Simulation summary

When Ca$_5$SbP$_2$ in I4/mcm, No. 140 is calculated with r2SCAN+rVV10, the avg. Bader charge (Ca) is 1.34 e, the avg. Bader charge (Sb) is -2.15 e and the avg. Bader charge (P) is -2.07 e.
We ran r²SCAN on Ba$_3$CaBi$_2$O$_9$ in P$\bar{3}$m1, No. 164 and found that its Pugh ratio (K/G) is 1.64, its speed of longitudinal sound waves is 5.32 km/s, its transverse acoustic velocity is 3.08 km/s, its v$_m$ is 3.42 km/s, its Θ$_D$ is 406 K and its glass limit of κ$_{lat}$ is 1.0 W/(m·K).